Relaxed structures from a DFT study of As on S's site in Ge4SeS3 (P-1)

They can include metastable forms and reference structures, such as a clean host or a free molecule. Learned potentials proposed many of the starting structures, and made any amorphous part.

A periodic cell (AsGe32S23Se8, charge -1), relaxed in r2SCAN+rVV10:
64
Lattice="2.3529 -11.3034 -0.0003 -11.5463 -0.0593 -0.0006 -3.515 2.8268 -10.6645" pbc="T T T"
Ge -1.08 -7.402 -9.462
Ge -6.836 -7.462 -9.449
Ge -10.289 -4.641 -9.388
Ge -4.503 -4.621 -9.403
Ge -8.014 -1.798 -9.428
Ge -2.261 -1.699 -9.423
Ge -11.52 1.004 -9.364
Ge -5.674 1.025 -9.365
S -9.217 -7.877 -9.085
S -3.436 -7.861 -9.066
S -12.675 -5.034 -9.094
S -6.888 -5.042 -9.094
S -10.391 -2.223 -9.088
S -4.628 -2.188 -9.082
S -8.072 0.611 -9.074
S -13.883 0.628 -9.01
Se -0.578 -7.711 -6.964
S -9.741 -5.042 -7.023
S -3.969 -5.025 -7.023
S -10.939 0.603 -7.016
S -5.207 0.624 -6.994
Se -6.331 -7.818 -6.941
Se -7.521 -2.169 -6.927
Se -1.763 -2.103 -6.935
Ge -9.61 -7.442 -6.718
Ge -3.819 -7.419 -6.691
Ge -7.37 -4.688 -6.72
Ge -1.603 -4.634 -6.7
Ge -10.804 -1.787 -6.715
Ge -5.01 -1.775 -6.71
Ge -8.56 0.964 -6.692
Ge -2.882 1.092 -6.506
Ge -4.139 -9.562 -4.022
Ge -7.664 -6.789 -3.972
Ge -1.876 -6.743 -4.015
Ge -11.088 -3.893 -3.957
Ge -5.311 -3.887 -3.961
Ge -9.977 -9.505 -3.917
Ge -8.877 -1.134 -3.94
Ge -3.161 -1.055 -3.883
As -1.66 -9.236 -3.847
S -7.551 -9.177 -3.674
Se -10.918 -6.388 -3.738
Se -5.148 -6.415 -3.745
Se -6.388 -0.782 -3.726
Se -12.197 -0.723 -3.736
S -8.727 -3.524 -3.647
S -2.964 -3.481 -3.645
S -4.616 -9.196 -1.624
S 1.163 -9.128 -1.552
S -8.056 -6.353 -1.591
S -2.281 -6.32 -1.617
S -5.796 -3.544 -1.586
S -0.046 -3.464 -1.595
S -9.297 -0.684 -1.582
S -3.506 -0.681 -1.526
Ge -1.267 -9.524 -1.385
Ge -7.009 -9.553 -1.331
Ge -4.64 -6.79 -1.258
Ge -8.179 -3.94 -1.29
Ge -2.434 -3.912 -1.304
Ge -10.434 -6.772 -1.236
Ge -5.876 -1.123 -1.224
Ge -0.123 -1.053 -1.244

A periodic cell (AsGe32S23Se8, charge +1), relaxed in r2SCAN+rVV10:
64
Lattice="2.3529 -11.3034 -0.0003 -11.5463 -0.0593 -0.0006 -3.515 2.8268 -10.6645" pbc="T T T"
Ge -8.056 -1.798 -9.452
Ge -12.54 -7.414 -9.423
Ge -6.792 -7.435 -9.398
Ge -2.272 -1.757 -9.437
Ge -11.457 1.018 -9.379
Ge -5.675 1.011 -9.368
Ge -10.311 -4.637 -9.346
Ge -4.518 -4.598 -9.331
S -9.164 -7.854 -9.099
S -3.365 -7.851 -9.092
S -6.9 -5.037 -9.069
S -10.425 -2.215 -9.086
S -4.65 -2.184 -9.074
S -13.862 0.616 -9.108
S -8.083 0.635 -9.118
S -12.703 -5.029 -9.04
S -9.774 -5.046 -6.989
S -4.002 -5.006 -6.982
Se -7.542 -2.162 -6.956
S -10.965 0.625 -7.02
S -5.154 0.626 -6.992
Se -6.297 -7.824 -6.931
Se -0.544 -7.786 -6.939
Se -1.782 -2.1 -6.936
Ge -8.576 0.944 -6.766
Ge -9.586 -7.436 -6.709
Ge -3.802 -7.39 -6.705
Ge -7.402 -4.676 -6.699
Ge -1.624 -4.622 -6.659
Ge -10.823 -1.783 -6.716
Ge -5.031 -1.8 -6.703
Ge -2.744 0.986 -6.748
Ge -4.185 -9.744 -4.459
Ge -11.148 -3.93 -3.965
Ge -5.39 -3.835 -3.991
Ge -8.878 -1.207 -4.018
Ge -9.918 -9.565 -3.915
Ge -7.72 -6.786 -3.95
Ge -2.056 -6.605 -3.899
Ge -3.139 -0.968 -3.883
Se -5.206 -6.373 -3.759
Se -6.363 -0.851 -3.787
S -7.534 -9.2 -3.65
Se -11.049 -6.448 -3.72
S -8.773 -3.579 -3.656
S -3.028 -3.373 -3.691
Se -12.133 -0.768 -3.745
As -2.107 -9.07 -3.249
S -4.165 -9.098 -1.923
S -8.121 -6.365 -1.59
S -2.387 -6.128 -1.569
S -5.837 -3.529 -1.598
S -0.102 -3.463 -1.6
S -9.23 -0.723 -1.618
S 1.253 -9.155 -1.542
S -3.438 -0.727 -1.49
Ge -6.805 -9.673 -1.395
Ge -4.672 -6.763 -1.301
Ge -8.229 -3.947 -1.291
Ge -2.523 -3.737 -1.324
Ge -11.634 -1.129 -1.263
Ge -10.483 -6.784 -1.241
Ge -5.86 -1.107 -1.223
Ge -1.025 -9.677 -0.919

A periodic cell (AsGe32S23Se8, charge +1, atomic moments summing to 1.3 μB), relaxed in r2SCAN+rVV10:
64
Lattice="2.3529 -11.3034 -0.0003 -11.5463 -0.0593 -0.0006 -3.515 2.8268 -10.6645" pbc="T T T"
Ge -6.814 -7.416 -9.451
Ge -1.048 -7.405 -9.427
Ge -10.293 -4.652 -9.366
Ge -4.528 -4.622 -9.397
Ge -8.024 -1.789 -9.438
Ge -2.243 -1.774 -9.416
Ge -11.434 0.988 -9.361
Ge -5.654 1.017 -9.355
S -9.166 -7.886 -9.079
S -6.904 -5.02 -9.081
S -10.402 -2.231 -9.087
S -4.628 -2.203 -9.1
S -13.831 0.587 -9.09
S -8.058 0.632 -9.08
S -3.393 -7.869 -9.043
S -12.671 -5.059 -9.026
Se -6.307 -7.814 -6.971
Se -0.52 -7.794 -6.953
S -9.74 -5.064 -7.013
S -3.997 -5.027 -7.031
S -10.917 0.591 -7.005
S -5.139 0.616 -7.007
Se -7.526 -2.148 -6.937
Se -1.757 -2.128 -6.908
Ge -9.564 -7.457 -6.709
Ge -3.815 -7.416 -6.694
Ge -7.382 -4.666 -6.698
Ge -1.657 -4.646 -6.664
Ge -10.781 -1.811 -6.718
Ge -5.011 -1.79 -6.719
Ge -8.54 0.966 -6.713
Ge -2.762 0.983 -6.709
Ge -4.168 -9.591 -4.057
Ge -7.714 -6.764 -3.97
Ge -1.848 -6.757 -3.959
Ge -11.104 -3.854 -3.966
Ge -5.342 -3.85 -3.96
Ge -8.882 -1.131 -3.985
Ge -9.998 -9.51 -3.902
Ge -3.132 -1.038 -3.874
As -1.703 -9.241 -3.767
S -7.612 -9.154 -3.657
Se -10.96 -6.368 -3.745
Se -5.199 -6.383 -3.744
S -8.741 -3.518 -3.661
S -2.977 -3.459 -3.662
Se -6.382 -0.775 -3.747
Se -12.191 -0.717 -3.715
S -4.642 -9.179 -1.686
S -8.121 -6.334 -1.596
S -2.334 -6.298 -1.643
S -5.815 -3.515 -1.59
S -0.046 -3.466 -1.599
S -9.278 -0.683 -1.611
S 1.126 -9.103 -1.528
S -3.493 -0.664 -1.51
Ge -7.012 -9.576 -1.324
Ge -1.237 -9.548 -1.293
Ge -4.699 -6.777 -1.273
Ge -8.21 -3.912 -1.293
Ge -2.442 -3.872 -1.305
Ge -10.488 -6.743 -1.222
Ge -11.634 -1.117 -1.216
Ge -5.88 -1.096 -1.218

A periodic cell (AsGe32S23Se8, atomic moments summing to 0.7 μB), relaxed in r2SCAN+rVV10:
64
Lattice="2.3529 -11.3034 -0.0003 -11.5463 -0.0593 -0.0006 -3.515 2.8268 -10.6645" pbc="T T T"
Ge -6.819 -7.417 -9.452
Ge -1.048 -7.408 -9.428
Ge -10.289 -4.651 -9.375
Ge -4.527 -4.623 -9.398
Ge -8.029 -1.795 -9.441
Ge -2.26 -1.749 -9.426
Ge -11.465 1.001 -9.367
Ge -5.653 1.011 -9.354
S -9.181 -7.877 -9.075
S -3.397 -7.873 -9.061
S -12.673 -5.054 -9.077
S -6.905 -5.02 -9.076
S -10.405 -2.23 -9.086
S -4.635 -2.201 -9.095
S -13.86 0.606 -9.078
S -8.057 0.624 -9.083
Se -6.308 -7.825 -6.974
S -9.747 -5.06 -7.006
S -3.973 -5.033 -7.039
S -10.932 0.602 -7.018
S -5.158 0.615 -6.992
Se -0.543 -7.772 -6.935
Se -7.528 -2.161 -6.938
Se -1.762 -2.115 -6.934
Ge -9.578 -7.452 -6.696
Ge -3.805 -7.423 -6.699
Ge -7.38 -4.679 -6.693
Ge -1.61 -4.645 -6.694
Ge -10.797 -1.794 -6.713
Ge -5.015 -1.796 -6.707
Ge -8.547 0.958 -6.709
Ge -2.783 1.002 -6.675
Ge -4.162 -9.578 -4.074
Ge -7.717 -6.763 -3.952
Ge -1.909 -6.7 -3.999
Ge -11.091 -3.878 -3.961
Ge -5.331 -3.863 -3.96
Ge -8.862 -1.14 -3.971
Ge -10.007 -9.508 -3.906
Ge -3.144 -1.043 -3.9
Se -5.196 -6.395 -3.754
As -1.704 -9.184 -3.726
S -7.605 -9.15 -3.655
Se -10.95 -6.374 -3.713
S -8.725 -3.525 -3.652
Se -6.371 -0.783 -3.725
Se -12.19 -0.713 -3.726
S -2.976 -3.462 -3.647
S -4.637 -9.185 -1.68
S -8.096 -6.336 -1.578
S -2.33 -6.312 -1.624
S -5.807 -3.53 -1.579
S -0.049 -3.46 -1.596
S -9.273 -0.684 -1.601
S 1.143 -9.111 -1.533
S -3.481 -0.68 -1.524
Ge -7 -9.572 -1.325
Ge -1.211 -9.573 -1.314
Ge -4.688 -6.781 -1.284
Ge -8.198 -3.914 -1.287
Ge -2.449 -3.899 -1.305
Ge -10.469 -6.744 -1.222
Ge -11.639 -1.115 -1.236
Ge -5.866 -1.109 -1.222

A periodic cell (AsGe32S23Se8, charge -1), relaxed in r2SCAN+rVV10:
64
Lattice="2.3529 -11.3034 -0.0003 -11.5463 -0.0593 -0.0006 -3.515 2.8268 -10.6645" pbc="T T T"
Ge -1.127 -7.411 -9.477
Ge -6.876 -7.425 -9.431
Ge -10.297 -4.616 -9.407
Ge -13.736 -1.858 -9.374
Ge -8.027 -1.776 -9.421
Ge -11.474 1.032 -9.379
Ge -5.707 1.048 -9.364
Ge -4.456 -4.664 -9.297
As -12.784 -4.976 -9.22
S -9.251 -7.852 -9.085
S -3.497 -7.863 -9.074
S -6.9 -5.018 -9.087
S -10.382 -2.183 -9.085
S -4.559 -2.242 -9.074
S -13.837 0.582 -9.08
S -8.085 0.633 -9.068
Se -0.609 -7.781 -6.973
S -9.765 -5.017 -7.032
S -10.94 0.624 -7.015
S -5.144 0.613 -7.016
Se -6.385 -7.8 -6.929
S -4.026 -5.021 -6.945
Se -7.49 -2.155 -6.937
Se -1.731 -2.103 -6.884
Ge -9.664 -7.405 -6.702
Ge -3.869 -7.429 -6.692
Ge -7.391 -4.687 -6.729
Ge -1.617 -4.647 -6.738
Ge -10.768 -1.778 -6.708
Ge -4.982 -1.782 -6.714
Ge -8.578 0.989 -6.702
Ge -2.77 1.013 -6.719
Ge -9.931 -9.524 -3.983
Ge -4.136 -9.504 -3.964
Ge -7.704 -6.756 -3.967
Ge -1.864 -6.734 -3.997
Ge -11.099 -3.928 -3.999
Ge -5.317 -3.864 -3.975
Ge -8.893 -1.116 -3.951
Ge -3.105 -1.089 -3.969
Se -12.147 -0.75 -3.756
S -7.555 -9.155 -3.661
S -1.762 -9.153 -3.668
Se -10.929 -6.417 -3.697
Se -5.182 -6.386 -3.741
S -8.721 -3.51 -3.666
S -2.953 -3.486 -3.66
Se -6.379 -0.728 -3.743
S -4.621 -9.163 -1.596
S 1.154 -9.186 -1.609
S -8.032 -6.322 -1.59
S -2.292 -6.311 -1.618
S -5.796 -3.506 -1.603
S -0.034 -3.492 -1.626
S -9.281 -0.68 -1.582
S -3.492 -0.664 -1.59
Ge -7.015 -9.561 -1.294
Ge -1.235 -9.543 -1.31
Ge -8.188 -3.913 -1.312
Ge -2.4 -3.908 -1.308
Ge -5.862 -1.093 -1.251
Ge -4.664 -6.738 -1.234
Ge -11.66 -1.129 -1.238
Ge -10.353 -6.849 -1.02

A periodic cell (AsGe32S23Se8, charge +1), relaxed in r2SCAN+rVV10 with forces of up to 0.12 eV/Å left:
64
Lattice="2.3529 -11.3034 -0.0003 -11.5463 -0.0593 -0.0006 -3.515 2.8268 -10.6645" pbc="T T T"
Ge -1.452 -7.344 -10.157
Ge -6.79 -7.444 -9.419
Ge -8.042 -1.837 -9.395
Ge -2.273 -1.75 -9.397
Ge -11.422 1.007 -9.4
Ge -5.78 1.051 -9.426
Ge -10.124 -4.763 -9.26
Ge -4.441 -4.573 -9.289
S -3.602 -7.846 -9.163
S -13.864 0.642 -9.199
S -9.178 -7.88 -9.09
S -10.403 -2.33 -9.054
S -4.638 -2.141 -9.081
S -8.132 0.588 -9.076
S -6.803 -5.02 -9.047
As -12.527 -5.437 -8.641
Se -0.535 -7.358 -7.124
S -5.152 0.727 -7.06
S -10.934 0.577 -7.028
Se -6.341 -7.817 -6.915
S -9.55 -5.088 -6.934
S -4.084 -4.944 -6.914
Se -7.494 -2.157 -6.903
Se -1.808 -1.953 -6.89
Ge -2.84 1.265 -6.939
Ge -9.544 -7.463 -6.722
Ge -3.82 -7.38 -6.741
Ge -7.205 -4.68 -6.65
Ge -10.798 -1.817 -6.713
Ge -4.996 -1.693 -6.712
Ge -8.568 0.952 -6.703
Ge -1.816 -4.435 -6.327
Ge -9.872 -9.608 -3.972
Ge -4.175 -9.524 -3.977
Ge -11.04 -3.942 -4.001
Ge -8.857 -1.169 -3.972
Ge -3.096 -1.056 -3.955
Ge -7.697 -6.81 -3.911
Ge -1.967 -6.711 -3.915
Ge -5.344 -3.875 -3.949
Se -10.971 -6.47 -3.766
S -1.799 -9.12 -3.702
Se -5.187 -6.405 -3.71
S -8.675 -3.572 -3.654
S -2.956 -3.46 -3.654
Se -12.113 -0.807 -3.719
Se -6.357 -0.743 -3.744
S -7.538 -9.225 -3.616
S -4.601 -9.196 -1.595
S 1.07 -9.11 -1.559
S 0.012 -3.589 -1.618
S -5.792 -3.54 -1.579
S -9.237 -0.754 -1.586
S -3.516 -0.639 -1.591
S -8.113 -6.386 -1.549
S -2.296 -6.322 -1.544
Ge -6.969 -9.646 -1.274
Ge -1.376 -9.536 -1.333
Ge -10.515 -6.694 -1.281
Ge -8.175 -3.953 -1.285
Ge -2.382 -3.913 -1.279
Ge -4.694 -6.771 -1.205
Ge -11.594 -1.232 -1.249
Ge -5.882 -1.123 -1.242

A periodic cell (AsGe32S23Se8, charge +1, atomic moments summing to 1.4 μB), relaxed in r2SCAN+rVV10:
64
Lattice="2.3529 -11.3034 -0.0003 -11.5463 -0.0593 -0.0006 -3.515 2.8268 -10.6645" pbc="T T T"
Ge -1.183 -7.338 -9.554
Ge -6.823 -7.447 -9.43
Ge -10.331 -4.548 -9.418
Ge -8.018 -1.763 -9.443
Ge -11.441 0.997 -9.362
Ge -5.69 1.033 -9.387
Ge -4.44 -4.662 -9.307
Ge -13.726 -1.877 -9.34
S -9.191 -7.882 -9.103
S -3.478 -7.864 -9.089
S -6.842 -5.035 -9.057
As -12.801 -4.911 -9.141
S -4.535 -2.252 -9.055
S -10.376 -2.175 -9.089
S -13.811 0.564 -9.073
S -8.06 0.633 -9.078
Se -0.575 -7.771 -7.083
S -9.738 -5.029 -7.103
Se -7.477 -2.171 -6.969
S -10.901 0.617 -7.003
S -5.132 0.62 -7.041
Se -6.305 -7.82 -6.941
S -3.961 -5.036 -6.935
Ge -9.635 -7.423 -6.758
Se -1.713 -2.109 -6.846
Ge -3.796 -7.439 -6.695
Ge -7.378 -4.693 -6.715
Ge -10.745 -1.778 -6.676
Ge -4.978 -1.772 -6.693
Ge -8.526 0.964 -6.692
Ge -2.765 1.026 -6.721
Ge -1.597 -4.632 -6.636
Ge -9.926 -9.529 -3.988
Ge -4.192 -9.49 -3.99
Ge -7.722 -6.774 -3.965
Ge -1.967 -6.697 -3.987
Ge -11.145 -3.864 -3.965
Ge -8.902 -1.108 -3.95
Ge -5.366 -3.834 -3.944
Ge -3.119 -1.064 -3.949
Se -11.008 -6.389 -3.783
S -1.827 -9.104 -3.708
Se -5.229 -6.359 -3.665
S -8.762 -3.512 -3.658
Se -12.152 -0.737 -3.698
Se -6.388 -0.711 -3.741
S -7.564 -9.165 -3.618
S -2.997 -3.461 -3.626
S -4.623 -9.172 -1.598
S 1.078 -9.106 -1.63
S -8.141 -6.321 -1.609
S -2.34 -6.292 -1.601
S -5.849 -3.507 -1.585
S -0.06 -3.499 -1.581
S -9.253 -0.691 -1.568
S -3.524 -0.623 -1.589
Ge -7.003 -9.578 -1.265
Ge -1.306 -9.506 -1.345
Ge 1.03 -6.694 -1.269
Ge -8.239 -3.908 -1.299
Ge -2.44 -3.88 -1.287
Ge -4.691 -6.778 -1.196
Ge -11.614 -1.13 -1.206
Ge -5.89 -1.083 -1.249

A periodic cell (AsGe32S23Se8, charge +3), relaxed in r2SCAN+rVV10 with forces of up to 0.11 eV/Å left:
64
Lattice="2.3529 -11.3034 -0.0003 -11.5463 -0.0593 -0.0006 -3.515 2.8268 -10.6645" pbc="T T T"
Ge -1.571 -7.334 -10.314
Ge -6.788 -7.456 -9.452
Ge -2.339 -1.7 -9.461
Ge -8.085 -1.909 -9.378
Ge -5.768 0.949 -9.44
Ge -11.414 0.974 -9.357
Ge -4.48 -4.541 -9.349
S -3.553 -7.945 -9.242
Ge -10.201 -4.84 -9.227
S -13.867 0.693 -9.167
S -9.151 -7.911 -9.07
S -6.814 -5.029 -9.053
S -4.71 -2.129 -9.109
S -8.116 0.545 -9.092
S -10.457 -2.427 -9.032
As -12.52 -5.683 -8.545
S -5.179 0.702 -7.09
Se -6.256 -7.842 -6.961
Se -0.463 -7.453 -6.989
S -9.537 -5.148 -6.957
S -10.92 0.553 -6.99
S -4.1 -4.971 -6.947
Se -7.543 -2.188 -6.89
Se -1.858 -1.949 -6.919
Ge -2.842 1.17 -6.879
Ge -3.753 -7.392 -6.782
Ge -9.454 -7.515 -6.709
Ge -7.2 -4.705 -6.66
Ge -10.849 -1.856 -6.685
Ge -5.049 -1.713 -6.723
Ge -8.532 0.922 -6.717
Ge -1.978 -4.343 -6.114
Ge -9.803 -9.561 -4.012
Ge -4.186 -9.501 -3.999
Ge -11.024 -3.88 -3.952
Ge -5.4 -3.857 -3.958
Ge -8.83 -1.173 -4.048
Ge -3.089 -0.983 -4.015
Ge -7.672 -6.775 -3.921
Ge -1.925 -6.676 -3.921
Se -6.346 -0.723 -3.758
S -1.803 -9.065 -3.69
Se -10.958 -6.406 -3.711
Se -5.178 -6.375 -3.687
S -8.673 -3.569 -3.655
S -2.965 -3.424 -3.748
S -7.494 -9.187 -3.599
Se -12.103 -0.738 -3.639
S -3.516 -0.613 -1.656
S -4.596 -9.197 -1.602
S 1.054 -9.042 -1.552
S -8.11 -6.368 -1.554
S -2.33 -6.276 -1.568
S -5.776 -3.525 -1.582
S -9.175 -0.748 -1.607
S 0.008 -3.497 -1.518
Ge -6.939 -9.639 -1.269
Ge -1.392 -9.521 -1.335
Ge -8.156 -3.937 -1.272
Ge -2.408 -3.857 -1.302
Ge -5.868 -1.108 -1.252
Ge -4.716 -6.765 -1.192
Ge -10.486 -6.63 -1.24
Ge -11.46 -1.155 -1.245

A periodic cell (AsGe32S23Se8, atomic moments summing to 0.7 μB), relaxed in r2SCAN+rVV10 with forces of up to 0.10 eV/Å left:
64
Lattice="2.3529 -11.3034 -0.0003 -11.5463 -0.0593 -0.0006 -3.515 2.8268 -10.6645" pbc="T T T"
Ge -1.12 -7.424 -9.467
Ge -6.855 -7.427 -9.44
Ge -10.288 -4.595 -9.393
Ge -8.02 -1.777 -9.419
Ge -2.208 -1.783 -9.38
Ge -11.455 1.01 -9.365
Ge -5.681 1.019 -9.359
Ge -4.486 -4.647 -9.33
As -12.763 -4.998 -9.201
S -9.215 -7.874 -9.081
S -3.455 -7.884 -9.074
S -6.894 -5.019 -9.07
S -10.386 -2.196 -9.086
S -4.579 -2.231 -9.069
S -13.83 0.582 -9.061
S -8.065 0.632 -9.069
Se -0.564 -7.787 -6.996
S -9.759 -5.028 -7.044
S -3.992 -5.021 -6.965
S -10.918 0.622 -7.005
S -5.133 0.618 -7.009
Se -6.33 -7.81 -6.949
Se -7.506 -2.16 -6.933
Se -1.742 -2.118 -6.88
Ge -9.621 -7.42 -6.712
Ge -3.825 -7.423 -6.692
Ge -7.389 -4.681 -6.708
Ge -1.613 -4.644 -6.703
Ge -10.779 -1.783 -6.692
Ge -4.993 -1.781 -6.703
Ge -8.547 0.973 -6.696
Ge -2.758 1.001 -6.697
Ge -9.927 -9.515 -4
Ge -4.153 -9.494 -3.99
Ge -7.726 -6.755 -3.96
Ge -1.906 -6.708 -3.973
Ge -11.117 -3.905 -3.97
Ge -5.331 -3.844 -3.964
Ge -8.887 -1.121 -3.959
Ge -3.096 -1.087 -3.979
Se -12.136 -0.732 -3.752
S -1.786 -9.12 -3.685
Se -10.974 -6.401 -3.694
Se -5.213 -6.367 -3.712
S -8.738 -3.52 -3.669
Se -6.373 -0.714 -3.743
S -7.559 -9.151 -3.642
S -2.965 -3.483 -3.649
S -4.621 -9.169 -1.613
S 1.14 -9.166 -1.627
S -8.065 -6.32 -1.591
S -2.339 -6.295 -1.611
S -5.809 -3.508 -1.598
S -0.047 -3.475 -1.603
S -9.264 -0.684 -1.585
S -3.488 -0.649 -1.603
Ge -7 -9.573 -1.285
Ge -1.243 -9.537 -1.328
Ge -8.205 -3.905 -1.312
Ge -2.429 -3.878 -1.299
Ge -5.859 -1.091 -1.255
Ge -4.699 -6.758 -1.224
Ge -11.645 -1.109 -1.244
Ge -10.387 -6.841 -1.055

A periodic cell (AsGe32S23Se8, charge +2, atomic moments summing to 0.7 μB), relaxed in r2SCAN+rVV10 with forces of up to 0.13 eV/Å left:
64
Lattice="2.3529 -11.3034 -0.0003 -11.5463 -0.0593 -0.0006 -3.515 2.8268 -10.6645" pbc="T T T"
Ge -1.504 -7.322 -10.228
Ge -6.791 -7.452 -9.434
Ge -8.064 -1.879 -9.385
Ge -2.317 -1.718 -9.445
Ge -11.421 0.992 -9.384
Ge -5.769 0.994 -9.428
Ge -4.464 -4.553 -9.323
S -3.571 -7.898 -9.202
Ge -10.163 -4.801 -9.229
S -13.874 0.672 -9.186
S -9.167 -7.894 -9.078
S -4.682 -2.132 -9.097
S -8.122 0.562 -9.087
S -6.807 -5.027 -9.047
S -10.429 -2.381 -9.034
As -12.518 -5.554 -8.553
S -5.17 0.715 -7.07
Se -0.489 -7.41 -7.036
S -10.932 0.567 -7.017
Se -6.294 -7.833 -6.939
S -9.534 -5.121 -6.938
S -4.097 -4.961 -6.933
Se -7.519 -2.174 -6.896
Se -1.839 -1.953 -6.915
Ge -2.843 1.216 -6.909
Ge -3.781 -7.393 -6.769
Ge -9.485 -7.496 -6.711
Ge -7.194 -4.693 -6.651
Ge -10.833 -1.831 -6.693
Ge -5.024 -1.704 -6.716
Ge -8.554 0.931 -6.715
Ge -1.911 -4.383 -6.21
Ge -9.842 -9.584 -3.978
Ge -4.18 -9.513 -3.988
Ge -11.032 -3.913 -3.974
Ge -5.373 -3.867 -3.958
Ge -8.846 -1.166 -4.008
Ge -3.092 -1.018 -3.994
Ge -7.682 -6.792 -3.921
Ge -1.939 -6.697 -3.925
Se -6.352 -0.735 -3.754
S -1.801 -9.092 -3.696
Se -10.96 -6.438 -3.737
Se -5.182 -6.391 -3.7
S -8.676 -3.568 -3.658
S -2.96 -3.442 -3.713
Se -12.11 -0.773 -3.681
S -7.518 -9.204 -3.61
S -4.599 -9.198 -1.6
S 1.065 -9.069 -1.55
S -8.113 -6.373 -1.556
S -2.317 -6.301 -1.564
S 0.01 -3.556 -1.574
S -5.781 -3.533 -1.586
S -9.206 -0.749 -1.597
S -3.51 -0.622 -1.631
Ge -6.958 -9.643 -1.276
Ge -1.381 -9.528 -1.331
Ge -10.501 -6.654 -1.258
Ge -8.163 -3.943 -1.285
Ge -2.395 -3.889 -1.301
Ge -5.869 -1.113 -1.252
Ge -4.706 -6.77 -1.204
Ge -11.53 -1.193 -1.24

A periodic cell (AsGe32S23Se8, charge -1), relaxed in r2SCAN+rVV10:
64
Lattice="2.3529 -11.3034 -0.0003 -11.5463 -0.0593 -0.0006 -3.515 2.8268 -10.6645" pbc="T T T"
Ge -4.612 -4.546 -9.562
Ge -6.845 -7.445 -9.412
Ge -1.092 -7.392 -9.429
Ge -10.315 -4.654 -9.385
Ge -8.025 -1.795 -9.443
Ge -2.256 -1.753 -9.418
Ge -11.465 1.006 -9.368
Ge -5.662 1.033 -9.37
S -9.22 -7.883 -9.078
S -3.442 -7.851 -9.06
S -12.704 -5.048 -9.052
S -6.956 -5.034 -9.07
S -10.401 -2.226 -9.089
S -4.631 -2.149 -9.063
S -13.852 0.609 -9.07
S -8.061 0.627 -9.082
S -9.758 -5.043 -7.013
S -3.999 -5.019 -7.039
S -10.918 0.597 -7.013
S -5.147 0.619 -6.983
Se -6.341 -7.812 -6.923
Se -0.571 -7.77 -6.943
Se -7.519 -2.162 -6.937
Se -1.755 -2.111 -6.926
Ge -9.615 -7.44 -6.703
Ge -3.823 -7.381 -6.678
Ge -7.382 -4.685 -6.696
Ge -1.661 -4.655 -6.674
Ge -10.787 -1.806 -6.717
Ge -5.001 -1.783 -6.683
Ge -8.544 0.972 -6.715
Ge -2.782 1.012 -6.691
Ge -9.951 -9.52 -3.963
Ge -4.167 -9.531 -3.983
Ge -11.073 -3.875 -3.976
Ge -5.274 -3.896 -3.962
Ge -8.861 -1.135 -3.966
Ge -7.687 -6.747 -3.933
Ge -1.933 -6.729 -3.913
Ge -3.118 -1.093 -3.942
Se -10.931 -6.402 -3.811
S -7.582 -9.157 -3.654
S -1.794 -9.161 -3.722
Se -5.172 -6.41 -3.705
S -8.694 -3.526 -3.664
Se -6.363 -0.755 -3.735
Se -12.154 -0.735 -3.735
S -2.922 -3.482 -3.628
S -4.642 -9.215 -1.604
S 1.067 -9.086 -1.609
S -8.1 -6.341 -1.576
S -5.768 -3.537 -1.587
S 0.021 -3.461 -1.599
S -9.264 -0.69 -1.598
S -3.505 -0.639 -1.588
Ge -1.321 -9.494 -1.369
As -2.198 -6.401 -1.433
Ge -7.013 -9.581 -1.305
Ge 1.013 -6.669 -1.318
Ge -8.164 -3.933 -1.298
Ge -2.369 -3.901 -1.262
Ge -11.625 -1.129 -1.252
Ge -4.668 -6.791 -1.194
Ge -5.85 -1.118 -1.235

A periodic cell (AsGe32S23Se8, charge +1), relaxed in r2SCAN+rVV10 with forces of up to 0.13 eV/Å left:
64
Lattice="2.3529 -11.3034 -0.0003 -11.5463 -0.0593 -0.0006 -3.515 2.8268 -10.6645" pbc="T T T"
Ge -1.154 -7.358 -9.52
Ge -6.789 -7.572 -9.375
Ge -10.398 -4.604 -9.384
Ge -8.074 -1.787 -9.395
Ge -2.269 -1.747 -9.438
Ge -11.473 0.972 -9.35
Ge -5.709 1.019 -9.4
Ge -4.398 -4.646 -9.313
S -9.181 -7.904 -9.072
S -3.489 -7.837 -9.121
S -6.845 -5.109 -9.08
S -12.825 -5.004 -9.111
S -10.442 -2.202 -9.069
S -4.644 -2.229 -9.114
S -13.872 0.605 -9.088
S -8.105 0.618 -9.069
Se -0.551 -7.764 -6.999
S -9.803 -5.027 -7.038
S -4.014 -5.027 -6.964
S -10.941 0.603 -6.986
S -5.181 0.628 -7.037
Se -6.323 -7.818 -6.872
Se -7.557 -2.164 -6.927
Se -1.794 -2.1 -6.932
Ge -9.589 -7.435 -6.729
Ge -3.802 -7.445 -6.738
Ge -7.473 -4.663 -6.666
Ge -1.634 -4.619 -6.714
Ge -10.831 -1.797 -6.681
Ge -5.028 -1.774 -6.748
Ge -8.56 0.947 -6.682
Ge -2.805 1.008 -6.725
Ge -1.663 -6.857 -4.369
Ge -9.849 -9.514 -3.968
Ge -11.113 -3.904 -3.964
Ge -8.901 -1.127 -3.961
Ge -3.163 -0.909 -3.982
Ge -4.15 -9.484 -3.942
Ge -5.346 -3.819 -3.942
S -1.728 -9.188 -3.788
Se -10.777 -6.429 -3.762
Se -12.16 -0.733 -3.753
Se -6.383 -0.731 -3.755
Ge -7.42 -6.778 -3.721
S -3.041 -3.292 -3.715
S -7.458 -9.158 -3.591
S -8.754 -3.522 -3.644
Se -4.783 -6.272 -3.5
As -2.723 -6.235 -2.034
S 1.167 -9.145 -1.605
S -5.822 -3.486 -1.583
S -0.134 -3.514 -1.621
S -9.298 -0.756 -1.585
S -3.534 -0.549 -1.596
S -4.573 -9.328 -1.5
S -8.05 -6.344 -1.467
Ge -1.266 -9.441 -1.408
Ge -2.58 -3.747 -1.389
Ge -10.448 -6.801 -1.253
Ge -8.205 -3.881 -1.274
Ge -0.14 -1.105 -1.268
Ge -6.973 -9.675 -1.223
Ge -5.902 -1.046 -1.248
Ge -4.509 -7.114 -0.473
